crystal & case & functional & remark & BE(Ge 3d5/2) relative to E_vac of the surface prior to adsorption (single-line experimental calibration) [eV] & binding energy offset of the germanium 3d5/2 photoemission peak from the substrate's own peak [eV] \\
\hline
bare Ge(100), with buckled dimers (p(2×2)) & surface Ge atom (bonded to 2 Ge, and to C of the adsorbate; 0.6 Å below the adsorbate-free surface's top heavy atom) beside reacted CH2 (inserted into a surface Ge-Ge bond), coverage 0.78 per nm² & PBEsol ΔSCF on r2SCAN+rVV10 geometries & a 3p hole stands in for the 3d one; other products may be lower; less sure, as electrons probably drifted into a level that the hole pulls down & 34.08 & 0.26 \\